Computed values

crystal & symmetry & system & method & remark & substitution energy [eV] \\
\hline
sodium copper selenide (NaCuSe) & P4/nmm, no. 129 & Pb at the Cu position (PbCu), substituted fraction x = 1/8 & PBE & doubtful: it includes the strain energy of another functional's geometry & 1.71 \\
gahnite (zinc aluminate) & - & Sn at the Al position (SnAl), substituted fraction x = 1/8 & LDA & doubtful: it includes the strain energy of another functional's geometry & 6.54 \\